GaCl3 adsorbed on the bare (111) facet of Ir, molecular adsorption, coverage 0.98 nm⁻² by r²SCAN+rVV10 (remark: at best metastable, as a reacted form is lower in r2SCAN+rVV10) -> shortest Cl-Ir bond length between adsorbate and surface 2.43 Å, shortest Ga-Ir bond length between adsorbate and surface 2.41 Å, largest Δd(Ga-Cl) on adsorption 0.270 Å